DFT results

MS0 run on Mg7In2 in P-31m, #162, (11-20) facet, 8.3 Å thin film finished: theoretical bandgap = 0.00 eV
HSE run on ZnPb2Sn2Te5 in Cm, #8 (remark: doubtful: a reported test of magnetic order or of stability may not show what is said of it) finished: theoretical bandgap = 0.83 eV
r²SCAN run on Mn3Al2B2 in Cmmm, #65 finished: theoretical bandgap = 0.00 eV
r²SCAN run on BaRa2Al3Si3H3 in R3, #146 finished: theoretical bandgap = 1.02 eV
r²SCAN run on Nb2WTiO8 in Cmmm, #65, (100) facet, 6.8 Å thin film finished: theoretical bandgap = 0.00 eV
HSE03 run on BaCdO2 in Pnma, #62, (001) facet, 17.9 Å thin film finished: theoretical bandgap = 2.30 eV
optB88-vdW run on MoPt3Cu2 in P4/mmm, (101) surface, 10.7 Å film finished: theoretical bandgap = 0.00 eV
HSE run on La2YNi in P4mm finished: theoretical bandgap = 0.00 eV
HISS run on InCu3Au4Sn4 in C2/m finished: theoretical bandgap = 0.00 eV
MS0 run on NdPdGe2 in Cmcm, #63 finished: theoretical bandgap = 0.00 eV
HSEsol run on PbCd2ZnSe4 in Cm, (010) surface, 4.2 Å film finished: theoretical bandgap = 3.19 eV
HSE12s run on CaNb2Ru3 in P4/mmm, #123 finished: theoretical bandgap = 0.00 eV
r²SCAN run on Ni2Zr2Ge3 in Cmcm, #63, (110) facet, 7.6 Å thin film finished: theoretical bandgap = 0.00 eV
HSE run on TiNb2Mo3 in Cmm2, (010) surface, 4.5 Å film finished: theoretical bandgap = 0.00 eV
LAK run on PbSnSTe in P21/m, #11, (010) facet, 4.3 Å thin film finished: theoretical bandgap = 1.46 eV
GGA-PBEsol run on YSc4N5 in C2/m, (100) surface, 9.3 Å film finished: theoretical bandgap = 0.61 eV
HSE run on Ba2Ag4SnGe3 in Amm2 finished: theoretical bandgap = 0.00 eV
HSE12 run on BaZnO2 (barium zincate) in Pna21, #33, (010) facet, 11.0 Å thin film finished: theoretical bandgap = 3.81 eV
HISS run on YbMn2Ge2 in I4/mmm, #139, (100) facet, 5.8 Å thin film finished: theoretical bandgap = 0.00 eV
r2SCAN+SOC run on WIr in P4/mmm, #123, (110) facet, 5.8 Å thin film finished: theoretical bandgap = 0.00 eV
MVS run on Y4Al2O9 in P21/c finished: theoretical bandgap = 5.36 eV
PBE0 run on InGaAsSb in P3m1, #156 finished: theoretical bandgap = 1.12 eV
optB88-vdW run on In4PAsSb2 in P3m1 finished: theoretical bandgap = 0.00 eV
r²SCAN run on Hf2Te3 in R-3, #148 finished: theoretical bandgap = 0.00 eV
HSEsol run on Cu3Ag3Al2 in Pmm2, #25 finished: theoretical bandgap = 0.00 eV
HSE12s run on Sc3Ga in Pm-3m finished: theoretical bandgap = 0.00 eV
GGA-PBEsol run on Hf6Fe5Co in Immm, #71, (001) facet, 6.6 Å thin film finished: theoretical bandgap = 0.00 eV
HSEsol run on PtAuGa2, (110) film, about 9 Å thick (on the ordered crystal's own axes), with In for the outermost Ga finished: theoretical bandgap = 0.00 eV
HSEsol run on La3Y5Bi4As2Te2 in Cm, #8 finished: theoretical bandgap = 0.00 eV
HSE run on SrPdSb in P63/mmc, #194, (11-20) facet, 6.7 Å thin film finished: theoretical bandgap = 0.00 eV
LDA run on MoReS3Se in P2/m, #10, ultrathin sheet, layer count 3 finished: theoretical bandgap = 0.00 eV
HSE run on HgZnS2 in Cm, #8, (010) facet, 7.9 Å thin film finished: theoretical bandgap = 2.32 eV